{"compound": "HgS", "space_group": "P6_3/mmc", "method": "DFT-PBEsol", "formation energy from the elements [eV atom⁻¹]": -0.08, "lab value": "HgS (P3121): formation enthalpy -58.2 kJ/mol, or -0.302 eV/atom (298 K, red form)"}
{"compound": "PbHg2S3", "space_group": "P3m1", "method": "MACE-MPA-0 (machine-learned potential)", "formation energy from the elements [eV atom⁻¹]": -0.19}
{"compound": "AuZnAs", "space_group": "P6_3mc", "method": "PET-OMat-S (machine-learned potential)", "formation energy from the elements [eV atom⁻¹]": -0.10}
{"compound": "Ir4HgGa3", "space_group": "P4/mmm", "method": "DFT-PBEsol", "formation energy from the elements [eV atom⁻¹]": -0.14}
{"compound": "TiIr4Cu", "space_group": "F-43m", "method": "MACE-MPA-0 (machine-learned potential)", "formation energy from the elements [eV atom⁻¹]": 0.00}
{"compound": "ordered Cs1.5Rb0.25K0.25CuP", "space_group": "Cm", "method": "DFT (LDA)", "remark": "doubtful: it includes the strain energy of another functional's geometry", "formation energy from the elements [eV atom⁻¹]": -0.34}
{"compound": "WRuCo", "space_group": "P6_3/mmc", "method": "DFT-r2SCAN", "formation energy from the elements [eV atom⁻¹]": 0.07}
{"compound": "C12H12N2Se2", "space_group": "P-1", "method": "r²SCAN+D3(BJ)", "formation energy from the elements [eV atom⁻¹]": -0.03}
{"compound": "NiIr2Cu3", "space_group": "Pmmm", "method": "DFT (LDA)", "formation energy from the elements [eV atom⁻¹]": 0.12}
{"compound": "Ba2VO4", "space_group": "I4/mmm", "method": "DFT-HSE06", "formation energy from the elements [eV atom⁻¹]": -2.82}
{"compound": "La4MnPdN4", "space_group": "Cmmm", "method": "DFT-PBEsol", "formation energy from the elements [eV atom⁻¹]": -1.17}
{"compound": "MnFe2Al4", "space_group": "R-3m", "method": "DFT-PBEsol", "formation energy from the elements [eV atom⁻¹]": -0.27}
{"compound": "AgLiZnGeTe4", "space_group": "I-4", "method": "DFT-r2SCAN", "formation energy from the elements [eV atom⁻¹]": -0.40}
{"compound": "BaZn2O3", "space_group": "Immm", "method": "DFT-PBEsol", "formation energy from the elements [eV atom⁻¹]": -1.87}
{"compound": "V7Si", "space_group": "I4/mmm", "method": "DFT-r2SCAN", "formation energy from the elements [eV atom⁻¹]": -0.19}
{"compound": "Pd2Ga3", "space_group": "P6_3/mmc", "method": "PET-OMat-S (machine-learned potential)", "formation energy from the elements [eV atom⁻¹]": -0.43}
{"compound": "PbCoC2O6", "space_group": "R-3m", "method": "DFT-PBEsol", "formation energy from the elements [eV atom⁻¹]": -1.23}
{"compound": "NaLaSn2O6", "space_group": "P4/mmm", "method": "DFT-PBEsol", "formation energy from the elements [eV atom⁻¹]": -2.17}
{"compound": "CaBiO3", "space_group": "R-3", "method": "DFT-HSE06", "remark": "doubtful: it includes the strain energy of another functional's geometry", "formation energy from the elements [eV atom⁻¹]": -1.82}
{"compound": "Mo2RhCo", "space_group": "P4/mmm", "method": "DFT (LDA)", "formation energy from the elements [eV atom⁻¹]": -0.11}
{"compound": "Cu5SnPb", "space_group": "P4/mmm", "method": "DFT-PBEsol", "formation energy from the elements [eV atom⁻¹]": 0.17}
{"compound": "Re3S4Se2", "space_group": "P3m1", "method": "rev-vdW-DF2", "formation energy from the elements [eV atom⁻¹]": -0.28}
{"compound": "Zr4Pd4Cu4Ga2AlIn", "space_group": "I-42m", "method": "DFT (LDA)", "remark": "doubtful: it includes the strain energy of another functional's geometry", "formation energy from the elements [eV atom⁻¹]": -0.57}
{"compound": "Zn4SSeTe2", "space_group": "C2/m", "method": "DFT-r2SCAN", "formation energy from the elements [eV atom⁻¹]": -0.37}